## Ni in place of one Si atom 5.1 Å below the Si/Ti-terminated Ti5Si3(0001) surface
BEEF-vdW on rescaled rev-vdW-DF2 geometries results
remark: the same calculation in rev-vdW-DF2 missed its lab check on pure metals
substitution energy (Ni taken from ferromagnetic solid Ni, Si returned to solid Si): 1.62 eV